Ba2Ca2P2O [I4/mmm] by WC → hole mass (harmonic mean over directions) 0.243 m_e
Mg2Zn3S2Se3 [R3m] by DFT-r2SCAN → hole mass (harmonic mean over directions) 0.461 m_e
BaAg2SiSe4 [I222] by DFT-r2SCAN → hole mass (harmonic mean over directions) 0.370 m_e
LiNaAl2S4 [I-4] by DFT-PBEsol (remark: doubtful: two programs disagree under PBEsol) → hole mass (harmonic mean over directions) 1.825 m_e
Ba4AlGa3O10 [Fmm2] by DFT-r2SCAN (remark: doubtful) → hole mass (harmonic mean over directions) 2.155 m_e
Y2O2ClBr [P4mm] by DFT-r2SCAN → hole mass (harmonic mean over directions) 0.948 m_e
Si3GeN4 [Pm] by DFT-HSE06 → hole mass (harmonic mean over directions) 0.409 m_e, energy of mixing from SiN and GeN in the Pnnm structure 5.557 meV/atom
AgN2Te [P-1] by rVV10 → hole mass (harmonic mean over directions) 0.601 m_e, shear modulus (Hill average) 2.91 GPa, Young's modulus (Hill average) 7.73 GPa, highest zone-centre vibration of the computed cell 2293 cm⁻¹, Poisson's ratio (Hill average) 0.329
Cs3RbBr3I [Amm2] by WC (remark: doubtful) → hole mass (harmonic mean over directions) 2.041 m_e
Ti4Pt4Sn3Si [Pmm2] by DFT-PBEsol (remark: doubtful) → hole mass (harmonic mean over directions) 0.801 m_e
Y7InO12 [Pm] by DFT-PBEsol (remark: doubtful) → hole mass (harmonic mean over directions) 2.223 m_e
BiNbO4 [I41/amd] by LAK → hole mass (harmonic mean over directions) 0.646 m_e
AlGaTe3 [Cmc21] by r²SCAN+rVV10 → hole mass (harmonic mean over directions) 0.536 m_e
MgCd3Se2Te2 [Amm2] by DFT (LDA) → hole mass (harmonic mean over directions) 0.182 m_e
Tl2AlH5 [P4/mmm] by HLE16 → hole mass (harmonic mean over directions) 0.477 m_e
Ti2Pt2TlSb [I-42d] by DFT-PBEsol → hole mass (harmonic mean over directions) 0.681 m_e, shear modulus (Hill average) 51.32 GPa, Young's modulus (Hill average) 137.8 GPa, elastic constant C11 201.5 GPa, elastic constant C12 117.4 GPa
Cs2Sn2Br5Cl [Pmc21] by r²SCAN+D3(BJ) → hole mass (harmonic mean over directions) 1.346 m_e
Ag2ScF5 [Immm] by optPBE-vdW (remark: doubtful) → hole mass (harmonic mean over directions) 3.042 m_e
AuAlSeS [Pma2] by r²SCAN+D3(BJ) → hole mass (harmonic mean over directions) 0.331 m_e, highest zone-centre vibration of the computed cell 491.4 cm⁻¹, energy of mixing from AuAlS2 and AuAlSe2 in the Pccm structure 1.746 meV/atom
Cs2PdCl4 [P4/mmm] by AM05 (remark: doubtful) → hole mass (harmonic mean over directions) 4.591 m_e
K2InGaS4 [I-4] by DFT-r2SCAN → hole mass (harmonic mean over directions) 0.820 m_e
CuCdGaS3 [Cm] by DFT-PBEsol (remark: doubtful: the gap is so narrow that the bands may be inverted) → hole mass (harmonic mean over directions) 0.196 m_e
Fr4SeS5 [Cm] by rMS-RPBEl (remark: doubtful) → hole mass (harmonic mean over directions) 6.335 m_e
Cs3Ag2Cl2Br3 [I4/mmm] by rMS-RPBEl → hole mass (harmonic mean over directions) 1.618 m_e